With r2SCAN+rVV10, we obtain for a gain peak (mostly the N-C stretch of CH3 bonded to N; the lower in wavenumber of 2 such) in the infrared difference spectrum (after less before, reacting groups only, field normal to the surface, 20 cm-1 line width) of the step O-H* + Hf(NEtMe)4 → O-Hf(NEtMe)3* + HNEtMe on Ge(100)-(2×1):H,OH (one of each per dimer, OH at the same end of every dimer in a row) (simulation cell of 1.3 nm²) (remark: the product may have lower forms) a vibrational frequency in the harmonic approximation of 1140 1/cm. Calculations on the band of the symmetric Si-Cl stretch of Cl bonded to Si (mixed with the skeletal bend at SiH bonded to two Cl and O; one mode per cell) at the reacting site before the step O-SiHCl2* + H2O → O-SiHCl(OH)* + HCl (earlier: SiHCl3 binds at O-H and loses Cl as HCl) on amorphous SiO2 with 4.1 OH/nm² (simulation cell of 1.5 nm²) with r2SCAN+rVV10 (remark: such values missed their lab check in r2SCAN+rVV10; one small patch, and a learned potential made the glass; less sure, as it couples to atoms that were held) yield a vibrational frequency in the harmonic approximation of 503 1/cm and a harmonic frequency of the deuterated isotopologue (D replacing H) of 495 1/cm. With rev-vdW-DF2, we obtain for the band of the Zn-O stretch of O bonded to two Hf and Zn (mixed with the motion of the slab's own bonds; 2 modes per cell) at the reacting site after the step O-H* + ZnEt2 → O-ZnEt* + C2H6 on hydroxylated monoclinic HfO2(-111), with 2.3 terminal OH and 2.3 bridging OH per nm² (1.3 nm² cell) (remark: such values missed their lab check in r2SCAN+rVV10; the product may have lower forms; less sure, as it couples to atoms that were held) an intensity-weighted mean harmonic frequency of 666 1/cm. Calculations on the band of the skeletal bend at C bonded to Mo and O (mixed with the skeletal bend at Mo bonded to five C and N; the higher in wavenumber of 2 such; 2 modes per cell) at the reacting site after the step Mo(CO)6 → Mo(CO)5* + CO on β-Si3N4(0001) with 6.0 NH2 and 6.0 NH per nm² (1.5 nm² cell) with rev-vdW-DF2 (remark: such values missed their lab check in r2SCAN+rVV10; the product may have lower forms) yield an intensity-weighted mean harmonic frequency of 529 1/cm.